Computed values

Compound & Symmetry & Theory & Lowest direct band-to-band transition energy minus band gap in DD-r2SCANH [eV] \\
\hline
Mg2GeSe3 & P-3m1 & DD-r2SCANH with spin-orbit coupling & 0.33 \\
kesterite Ag2CdSnS4 & - & DD-r2SCANH with spin-orbit coupling & 0.00 \\
Pb2BeSi2O7 & C2/c & DD-r2SCANH with spin-orbit coupling & 0.05 \\
ordered Sn0.25Ge0.25Si0.5 & I-42d & DD-r2SCANH with spin-orbit coupling & 0.16 \\